orthorhombic W<sub>2</sub>S<sub>3</sub>Se (space group Pmc2<sub>1</sub>) was studied in PBE+rVV10L (remark: doubtful: it includes the strain energy of another functional's geometry), where its configurational energy (Pmm2 ordering taken as zero) equals -1.971 meV per atom.

Within MACE-MPA-0 (machine-learned potential), monoclinic HfZrCN (space group Cm) is found to have a configurational energy (Pmm2 ordering taken as zero) of 22.74 meV per atom.

Within HSE03, Pb2HfSnO6 (space group Amm2) (remark: doubtful: it includes the strain energy of another functional's geometry) is found to have a configurational energy (Pmm2 ordering taken as zero) of -5.389 meV per atom.

monoclinic Ga<sub>3</sub>AlAsP<sub>2</sub>Sb (space group Pm) was studied in DFT-PBEsol, where its configurational energy (Pmm2 ordering taken as zero) equals -12.17 meV per atom.

tetragonal InGaAsSb (space group I-4m2) was studied in DFT (r2SCAN), where its configurational energy (Pmm2 ordering taken as zero) equals 3.691 meV per atom.

Within PBE+D3(BJ), orthorhombic Ga<sub>3</sub>AlP<sub>2</sub>Sb<sub>2</sub> (space group Fmm2) (remark: doubtful: it includes the strain energy of another functional's geometry) is found to have a configurational energy (Pmm2 ordering taken as zero) of 0.275 meV per atom.

Within DFT-PBEsol, PbHg2ZnTe4 (space group P1) is found to have a configurational energy (Pmm2 ordering taken as zero) of -16.71 meV per atom.

cubic Ba<sub>2</sub>TiSnO<sub>6</sub> (space group Fm-3m) was studied in PET-OMAD-S (machine-learned potential), where its configurational energy (Pmm2 ordering taken as zero) equals -10.23 meV per atom.

orthorhombic LiNbSO (space group Imm2) was studied in r2SCAN+rVV10 (remark: doubtful: it includes the strain energy of another functional's geometry), where its configurational energy (Pmm2 ordering taken as zero) equals -97.84 meV per atom.

orthorhombic In<sub>2</sub>AlGaAs<sub>3</sub>Sb (space group Amm2) (ordered Amm2 structure with 50% unlike-atom pairs) was studied in DFT (r2SCAN) (remark: doubtful: it includes the strain energy of another functional's geometry), where its configurational energy (Pmm2 ordering taken as zero) equals 9.733 meV per atom.

Within GFN1-xTB (tight binding), Ga3AlAs4 (space group Pc) is found to have a configurational energy (Pmm2 ordering taken as zero) of -0.164 meV per atom.

Within DFT-PBEsol, tetragonal Ba<sub>2</sub>HfTiO<sub>6</sub> (space group P4/mmm) (remark: doubtful: the cells may differ in a second way, such as a distortion that only some of them made, so their differences needn't come from the stated change) is found to have a configurational energy (Pmm2 ordering taken as zero) of 5.297 meV per atom.

Within MS2, orthorhombic BaSrZr<sub>2</sub>O<sub>6</sub> (space group Fmm2) (remark: doubtful: it includes the strain energy of another functional's geometry) is found to have a configurational energy (Pmm2 ordering taken as zero) of -11.51 meV per atom.

Within MACE-MPA-0 (machine-learned potential), orthorhombic Pb<sub>2</sub>ZrSnO<sub>6</sub> (space group Amm2) is found to have a configurational energy (Pmm2 ordering taken as zero) of -7.217 meV per atom.

Within hybrid DFT (HSE06), cubic KLaTi<sub>2</sub>O<sub>6</sub> (space group Fm-3m) (remark: doubtful: it includes the strain energy of another functional's geometry) is found to have a configurational energy (Pmm2 ordering taken as zero) of 58.86 meV per atom.

tetragonal Sr<sub>2</sub>HfTiO<sub>6</sub> (space group P4/mmm) was studied in DFT (r2SCAN) (remark: doubtful: it includes the strain energy of another functional's geometry), where its configurational energy (Pmm2 ordering taken as zero) equals -2.542 meV per atom.